Calculated properties

crystal & symmetry & functional & electron Fermi-surface complexity factor calculated with the HSE06 hybrid functional & HSE06 electron effective mass along the lightest direction [m_0] & HSE06 electron effective mass along the heaviest direction [m_0] & minimum vertical separation between the two lowest conduction bands near the CBM (HSE06) [eV] & assured n-type complexity factor calculated with the HSE06 hybrid functional & assured m*$_{DOS}$,e (HSE06) [m_0] \\
\hline
TeSe$_{3}$O & P1, no. 1 & HSE06 hybrid DFT & 1.3 & 0.98 & 4.18 & 0.24 & 1.2 & 1.85 \\
BaSr3Ti4O12 & I4mm & HSE06 hybrid DFT & 2.1 & 0.44 & 7.35 & 0.23 & 2.1 & 1.06 \\
SrGeO$_{2}$(OH)$_{2}$ & Fdd2, no. 43 & HSE06 hybrid DFT & 1 & 0.43 & 0.45 & 2.7 & 1 & 0.43 \\
CaAl$_{3}$BO$_{7}$ & C2, no. 5 & HSE06 hybrid DFT & 1 & 0.44 & 0.50 & 2.06 & 1 & 0.47 \\